According to WC, AlB2-type ZrB2 has a mean density of states in a window of roughly ±0.4 eV centred on EF of 0.104 states/eV per atom. At the hybrid DFT (HSE06) level, the In_Sn defect in SnIrLa (P31m) (1 in 9) shows a mean density of states in a window of roughly ±0.4 eV centred on EF of 0.474 states/eV per atom. At the DFT-LDA level, PbZn2Hf3 (P4/mmm) shows a mean density of states in a window of roughly ±0.4 eV centred on EF of 0.708 states/eV per atom. At the DFT (PBEsol) level, the P_Sb defect in B2 USb (1 in 16) shows a mean density of states in a window of roughly ±0.4 eV centred on EF of 2.471 states/eV per atom, a spin polarization near the Fermi level of 76.71 %, a net spin magnetisation per cell of 44.6 μB and a max. atomic spin moment ms of 2.329 μB. According to DFT (PBEsol), Ga4YLa3 (P4/mmm) has a mean density of states in a window of roughly ±0.4 eV centred on EF of 0.635 states/eV per atom. According to hybrid DFT (HSE06), D022 Al3Ti has a mean density of states in a window of roughly ±0.4 eV centred on EF of 0.335 states/eV per atom. At the SOGGA level, the Pd_Ir defect in InIrFeTi (F-43m) (1 in 8) shows a mean density of states in a window of roughly ±0.4 eV centred on EF of 0.465 states/eV per atom, a spin polarization near the Fermi level of 4.10 %, a net spin magnetisation per cell of 0.672 μB and a max. atomic spin moment ms of 0.627 μB. At the DFT (PBEsol) level, Ni2Pd2GeSi (P4mm) shows a mean density of states in a window of roughly ±0.4 eV centred on EF of 0.205 states/eV per atom. At the BEEF-vdW level, Y3LaPo4 (Pm-3m) shows a mean density of states in a window of roughly ±0.4 eV centred on EF of 0.811 states/eV per atom. At the hybrid DFT (HSE06) level, GaRu4Ti5 (P4/mmm) shows a mean density of states in a window of roughly ±0.4 eV centred on EF of 0.357 states/eV per atom. According to hybrid DFT (HSE06), the Re_Nb defect in NbS (P3m1) (1 in 18) has a mean density of states in a window of roughly ±0.4 eV centred on EF of 0.491 states/eV per atom. At the rev-vdW-DF2 level, Ga2CoTaZr5 (Ama2) (far pair) shows a mean density of states in a window of roughly ±0.4 eV centred on EF of 1.042 states/eV per atom. At the DFT (r2SCAN) level, the Sn_Ge defect in AgMgBaGe2 (I-4m2) (1 in 10) shows a mean density of states in a window of roughly ±0.4 eV centred on EF of 0.273 states/eV per atom. At the r2SCAN+D3(BJ) level, I substituting for Te (6-fold site) in Sb8Te3 (C2/m) (1 in 9) shows a mean density of states in a window of roughly ±0.4 eV centred on EF of 0.314 states/eV per atom. According to DFT (PBEsol), a neutral Hf vacancy (next to 1 N and 2 O) in Hf4NO (P-1) (36-atom cell) has a mean density of states in a window of roughly ±0.4 eV centred on EF of 0.535 states/eV per atom. According to DFT (PBEsol), the Sn_Sb defect in NiAs-type CoSb (1 in 16) has a mean density of states in a window of roughly ±0.4 eV centred on EF of 0.723 states/eV per atom. According to DFT (PBEsol), the Zn_Ga^× defect in GaZn3O4 (I-42m) (32-atom cell) has a mean density of states in a window of roughly ±0.4 eV centred on EF of 0.090 states/eV per atom. According to HSEsol, KLiHgF6 (P312) (remark: doubtful: the average over energy may be far from the value at the Fermi level itself, and can even change the other way) has a mean density of states in a window of roughly ±0.4 eV centred on EF of 0.567 states/eV per atom. At the BEEF-vdW level, Mo2WTa2 (Fmm2) shows a mean density of states in a window of roughly ±0.4 eV centred on EF of 0.630 states/eV per atom. At the rev-vdW-DF2 level, Ag4Cu5 (P3m1) shows a mean density of states in a window of roughly ±0.4 eV centred on EF of 0.292 states/eV per atom. According to HISS, a neutral Zn-on-W antisite in WZnAl2 (I-4m2) (36-atom cell) has a mean density of states in a window of roughly ±0.4 eV centred on EF of 0.135 states/eV per atom. According to rev-vdW-DF2, Lu substituting for Nb in β-Nb2C (P-31m) (1 in 18) has a mean density of states in a window of roughly ±0.4 eV centred on EF of 0.566 states/eV per atom. At the AM05 level, the Sn_Al defect (next to 1 C and 3 N) in Al8C3N4 (R-3m) (1 in 24) shows a mean density of states in a window of roughly ±0.4 eV centred on EF of 0.052 states/eV per atom. At the hybrid DFT (HSE06) level, the Ta_Ti defect (11-fold site) in Ti2As (P31m) (1 in 18) shows a mean density of states in a window of roughly ±0.4 eV centred on EF of 0.620 states/eV per atom. According to DFT (PBEsol), Al2Ga3InN3AsP2 (P1) has a mean density of states in a window of roughly ±0.4 eV centred on EF of 0.143 states/eV per atom and an alloy formation enthalpy from the R3 parent compounds Ga4Al2N3AsP2 and In4Al2N3AsP2 of 45.26 meV/atom. At the hybrid DFT (HSE06) level, TiHfAsP (P-3m1) shows a mean density of states in a window of roughly ±0.4 eV centred on EF of 0.245 states/eV per atom. According to LDA (VWN), the Sb_In defect in InPd3 (Pm-3m) (1 in 8) has a mean density of states in a window of roughly ±0.4 eV centred on EF of 0.726 states/eV per atom. According to DFT (PBEsol), MoNb2ZrB4 (C2/m) has a mean density of states in a window of roughly ±0.4 eV centred on EF of 0.257 states/eV per atom. At the SG4 level, the Ga_Ti defect in SnTi3 (Pm-3m) (1 in 24) shows a mean density of states in a window of roughly ±0.4 eV centred on EF of 1.409 states/eV per atom. At the WC level, MoTi (Pm-3m) shows a mean density of states in a window of roughly ±0.4 eV centred on EF of 1.530 states/eV per atom. According to r2SCAN+D3(BJ), the Br_Te defect in Mo3TaSe7Te (P3m1) (1 in 4) (remark: doubtful: the cells may differ in a second way, such as a distortion that only some of them made, so their differences needn't come from the stated change) has a mean density of states in a window of roughly ±0.4 eV centred on EF of 0.255 states/eV per atom. At the DFT (r2SCAN) level, the Ti_Ta defect in Al4Ir5Ta (P4/mmm) (1 in 4) (remark: doubtful) shows a mean density of states in a window of roughly ±0.4 eV centred on EF of 0.211 states/eV per atom.